Calculated properties

At the r²SCAN level, a Ga atom (bonded to 4 O; 3.79 Å from the defect) at interstitial H (charge -1; as a hydroxyl; nearest metals Ga at 2.4 Å, In at 2.8 Å, In at 3.0 Å, In at 3.2 Å and Ga at 3.2 Å) in amorphous In-Ga-Zn-O (In:Ga:Zn = 3:2:1) (remark: such values missed their lab check; a learned potential made the glass; it may ionize in a larger cell; metals trap two of the electrons, and in HSE06 such forms are almost never as stable as charge +1; includes a lasting rearrangement of the glass) shows a quadrupole coupling C_Q of ⁷¹Ga of 17.9 MHz and a field-gradient asymmetry η of 0.09.
According to LAK on r2SCAN geometries, a Ga atom (with a share of the trapped electrons; neighbours O at 1.88, 1.93 and 2.01 Å; nearest metal Zn at 2.54 Å; 1.52 Å from the defect) at an O vacancy (charge 0; the missing O was bonded to 1 In, 2 Ga and 1 Zn; nearest metals Ga at 1.5 Å, Zn at 1.8 Å, In at 2.3 Å, Ga at 2.8 Å and Zn at 3.1 Å) in amorphous In-Ga-Zn-O (In:Ga:Zn = 1:4:1) (remark: such values missed their lab check; a learned potential made the glass) has a quadrupole coupling C_Q of ⁷¹Ga of -27.8 MHz and a field-gradient asymmetry η of 0.45.
According to LAK on r2SCAN geometries, a Ga atom (bonded to 4 O; 3.23 Å from the defect) at interstitial H (charge -1; as H on metal; nearest metals Ga at 1.6 Å, Ga at 2.5 Å, Zn at 2.6 Å, Ga at 2.9 Å and Ga at 3.1 Å) in amorphous oxide of Ga and Zn in the atomic ratio 2:1 (remark: such values missed their lab check; a learned potential made the glass; usually not the lowest form at this charge) has a quadrupole coupling C_Q of ⁷¹Ga of 10.7 MHz.
At the HSE06 on r2SCAN geometries level, a Ga atom (bonded to 4 O at 1.80 to 1.90 Å) in amorphous oxide of Ga and Zn in the atomic ratio 5:1 (defect-free, melt-quenched sample 4) (remark: such values missed their lab check; a learned potential made the glass) shows a quadrupole coupling C_Q of ⁷¹Ga of -31.8 MHz.